Simulation summary

vacancy-compensated Mg-doped Pca2₁ ZrO$_2$, Mg on 3.12% of cation sites and vacancies on 1.56% of O sites, (111) film, -3% epitaxial strain, one Zr$_{31}$MgO$_{63}$ SQS supercell by r²SCAN+rVV10 (remark: not checked against measurements) → lattice constant a 5.194 Å, lattice constant b 5.017 Å, lattice constant c 5.046 Å
Mg-Ti co-doped h-BN-like AlN (4.17% Mg, 4.17% Ti of cation sites), constrained to be planar, fully relaxed, single Al$_{44}$Mg$_2$Ti$_2$N$_{48}$ SQS by PBEsol (remark: not checked against measurements) → lattice constant a 3.319 Å, lattice constant c 4.152 Å
layered hexagonal GaN (layers constrained to be planar) co-doped with 2.08% Zn on the cation sublattice and 2.08% O on the anion sublattice, fully relaxed, single Ga$_{47}$ZnN$_{47}$O SQS by LDA (remark: not checked against measurements) → lattice constant a 3.279 Å, lattice constant c 4.677 Å
wurtzite Al$_{0.75}$Sc$_{0.25}$N alloyed with In at 12.5% of the cation sites, fully relaxed, single Al$_{30}$Sc$_{12}$In$_6$N$_{48}$ SQS by r2SCAN (remark: not checked against measurements) → lattice constant a 3.271 Å, lattice constant c 5.124 Å
sphalerite-type Ga$_{0.75}$Sc$_{0.25}$N with Al occupying 16.7% of the cation sublattice, fully relaxed, single Ga$_{28}$Sc$_{12}$Al$_8$N$_{48}$ SQS by r²SCAN+rVV10 → lattice constant a 4.562 Å
Pca2₁ HfO$_2$ with In on 3.12% and Ta on 3.12% of the cation sites, fully relaxed, single Hf$_{30}$InTaO$_{64}$ SQS by LDA (remark: not checked against measurements) → lattice constant a 5.183 Å, lattice constant b 4.976 Å, lattice constant c 4.999 Å
rocksalt-structured Ga$_{0.75}$Sc$_{0.25}$N with substitutional B at a cation fraction of 4.17%, fully relaxed, single Ga$_{34}$Sc$_{12}$B$_2$N$_{48}$ SQS by r2SCAN (remark: not checked against measurements) → lattice constant a 4.314 Å
a (100) superlattice of rutile TiO2 and SnO2, 1 and 3 cation planes in turn, stress-free, space group P2, the ideal rutile cell's axes by LDA (remark: not checked against measurements) → lattice constant a 4.689 Å, lattice constant b 4.689 Å, lattice constant c 3.129 Å, volume per formula unit 34.40 Å³, largest deviation of a cell angle from 90° 0.3 degrees
perovskite phase of SrHfO$_3$, Pnma phase, (001) film biaxially strained by +1%, pseudocubic setting with a ≤ b by LDA (remark: not checked against measurements) → lattice constant a 4.077 Å, lattice constant b 4.077 Å, lattice constant c 4.007 Å, volume per formula unit 66.60 Å³, mean bond angle at the anions that join octahedra 156.0 degrees
layered hexagonal (held flat) Al0.67Sc0.33N with B on 16.7% of the cation sites, clamped to the wurtzite phase's (0001) plane at -2% biaxial strain, one quasi-random Al24Sc16B8N48 cell by r²SCAN+rVV10 (remark: not checked against measurements) → lattice constant a 3.154 Å, lattice constant c 4.886 Å
columnar-ordered Y-substituted wurtzite AlN (Y on 16.7% of cation sites, filled columns parallel to the c axis), supercell of Al$_{40}$Y$_8$N$_{48}$, σ$_{ij}$ = 0 for all components by HSE06 (remark: not checked against measurements) → lattice constant a 3.226 Å, lattice constant c 5.053 Å
polar orthorhombic (Pca21) HfO2 with Sn on 6.25% of the cation sites and uncompensated vacancies on 3.12% of the O sites, stress-free, one quasi-random Hf30Sn2O62 cell by PBEsol (remark: not checked against measurements) → lattice constant a 5.248 Å, lattice constant b 5.004 Å, lattice constant c 5.063 Å
planar-constrained hexagonal h-GaN with 2.08% of the cations replaced by B, fully relaxed, single Ga$_{47}$BN$_{48}$ SQS by r²SCAN+rVV10 (remark: not checked against measurements) → lattice constant a 3.276 Å, lattice constant c 4.774 Å
wurtzite AlN co-doped with Ca (12.5% of cation sites) and Sn (12.5% of cation sites), fully relaxed, single Al$_{36}$Ca$_6$Sn$_6$N$_{48}$ SQS by HSE06 (remark: not checked against measurements) → lattice constant a 3.238 Å, lattice constant c 5.145 Å
Au$_2$TiAl (space group Fm$\bar{3}$m, No. 225) by r2SCAN (remark: the lattice has imaginary phonons at 295 K in one or more functionals) → lattice constant a 6.4121 Å
polar orthorhombic (Pca21) HfO2 with Te on 3.12% of the cation sites, stress-free, one quasi-random Hf31TeO64 cell by r²SCAN+rVV10 (remark: not checked against measurements) → lattice constant a 5.243 Å, lattice constant b 5.026 Å, lattice constant c 5.049 Å